Rb2CdGeSe4 [I-4], +4.5% shear strain between [100] and [001] / SOGGA11 / average electron effective mass 0.70 m0
cubic potassium cadmium trifluoride [No. 221] / r²SCAN / average electron effective mass 0.47 m0
ordered Sr0.25Ca0.75O3 [No. 5] / PBEsol / average electron effective mass 1.49 m0
indium trichloride (InCl3), freestanding sheet / HLE17 / average electron effective mass 1.24 m0
stannic oxide (SnO2) [No. 87] / AM05 / average electron effective mass 0.30 m0 [measured: SnO2 (P42/mnm): electron mass 0.3 m_e (density-of-states)]
GaY3N4 [C2/m] / r²SCAN / average electron effective mass 0.33 m0
TiSHCl [No. 160], +1.6% (0001) biaxial strain, out-of-plane dimension fixed / HSE06+D3 / average electron effective mass 2.10 m0
cesium sodium scandium chloride double perovskite, +2% equibiaxial strain in (001) / HSE06 / average electron effective mass 2.82 m0
K3TeO3F3 [No. 146] / HSE06 / average electron effective mass 0.68 m0
C8H2F4O4 [No. 12], at a pressure of 4.5 GPa / HSE06+D3 (remark: doubtful) / average electron effective mass 2.81 m0
alpha-tin(II) selenide [No. 62], +1.5% uniaxial deformation along [001], cell otherwise fixed / r2SCAN+rVV10 / average electron effective mass 0.24 m0
cubic double perovskite strontium aluminum niobate, +1.5% equibiaxial strain in (001) / r²SCAN / average electron effective mass 0.98 m0
ordered Ge1.5Si1.5N4 [No. 146], uniaxially strained by +3% along [0001] / LDA / average electron effective mass 0.38 m0
ordered Al0.5Ga1.5O3 [No. 146], +3% equibiaxial strain in (0001) / LDA / average electron effective mass 0.25 m0
C6Cl4O2 [P21/c], -0.75% biaxial strain in the (001) plane / r2SCAN+D3(BJ) (remark: doubtful) / average electron effective mass 3.61 m0
lead(II) metasilicate (PbSiO3) [No. 59], with the lattice vectors of PbCO3 / HSE06 / average electron effective mass 0.88 m0